According to DFT (r2SCAN), a hexagonal Pt₃In(0001) slab (P6₃/mmc) (6.9-Å-thick slab) has an E_vac − EF of 5.13 eV.
According to r²SCAN+SOC, the (11-20) surface of LaRhGe (P63/mmc) (8.5 Å film) has an E_vac − EF of 3.83 eV.
At the optPBE-vdW level, a thin (112̄0)-oriented layer of La₂Rh (thickness ≈ 8 Å) shows an E_vac − EF of 3.17 eV.
According to vdW-DF-C09, a hexagonal Ca₂HfIr₃(101̄0) slab (P6₃/mmc) (14.7-Å-thick slab) has an E_vac − EF of 2.62 eV.
At the optB88-vdW level, a tetragonal CaZn₄Al₂(101) slab (I4/mmm) (12.3-Å-thick slab) shows an E_vac − EF of 4.54 eV.
At the r²SCAN+D4 level, an orthorhombic LaZnAl(100) slab (Imm2) (4.6-Å-thick slab) shows an E_vac − EF of 3.46 eV.
According to DFT-PBEsol, a tetragonal ErOs₂Si₂(100) slab (I4/mmm) (4.1-Å-thick slab) has an E_vac − EF of 4.43 eV.
At the DFT (r2SCAN) level, Cr substituting for Sn in a sheet of WSnS4 (1 in 6) shows an E_vac − EF of 6.00 eV.
At the hybrid DFT (HSE06) level, the (0001) surface of MgPd4Sn2 (R-3m) (14.5 Å film) shows an E_vac − EF of 4.34 eV.
According to HSEsol, a (110) film of MoIr (about 10 Å thick ({100} on the underlying cubic axes), with Co for the outermost Ir) (remark: doubtful) has an E_vac − EF of 3.93 eV.
At the DFT-PBEsol level, the (100) surface of ScRuPtSn (I-4m2) (10.7 Å film) shows an E_vac − EF of 4.02 eV.
At the DFT (r2SCAN) level, a tetragonal IrCuO₄(110) slab (I4₁md) (8.8-Å-thick slab) shows an E_vac − EF of 6.73 eV.